DFT results

Calculations on a Lu–W defect pair (Lu_Hf–W_Hf) in monoclinic hafnium dioxide (charge 0, spin 1/2, about C1 symmetry, nucleus: O with 1 W at 1.93 Å and 2 Hf at 2.15 to 2.17 Å, 1.93 Å from the atom with the most spin) with HSE06 hybrid DFT yield a ¹⁷O A_iso of 3.66 MHz, an A_dip(¹⁷O) (A∥ = A_iso + 2A_dip) of -5.64 MHz, a site spin magnetisation (Voronoi-cell integration) of 0.029 electrons, a N_s↑ − N_s↓ in the atom's PAW sphere of -0.001 electrons and a net p-electron spin within the atom's projector augmented-wave sphere of 0.001 electrons.
With r2SCAN on HSE06 geometries, we obtain for Nb substituting for Al in corundum (aluminium oxide) (charge -1, spin 3/2, about C3 symmetry, nucleus: O with 3 Al at 1.79 to 1.93 Å and 1 Nb at 2.11 Å, 2.11 Å from the atom with the most spin, mean of 3 alike) (remark: in a test radical the isotropic part was over 25% off the all-electron value) a ¹⁷O A_iso of -3.64 MHz and an A_dip(¹⁷O) (A∥ = A_iso + 2A_dip) of 1.62 MHz.
With PBEsol on HSE06 geometries, we obtain for a C–C defect pair (C_O–C_O) in monoclinic zirconium oxide in P21/c (charge +1, spin 1/2, on the O site with 3 Zr at a mean 2.09 Å and the O site with 3 Zr at a mean 2.09 Å, about C1 symmetry, nucleus: O with 4 Zr at 2.13 to 2.34 Å, 2.74 Å from the atom with the most spin) a ¹⁷O A_iso of -4.15 MHz, an A_dip(¹⁷O) (A∥ = A_iso + 2A_dip) of -2.00 MHz, a ¹⁷O quadrupole coupling constant of -0.80 MHz and a site spin magnetisation (Voronoi-cell integration) of 0.016 electrons.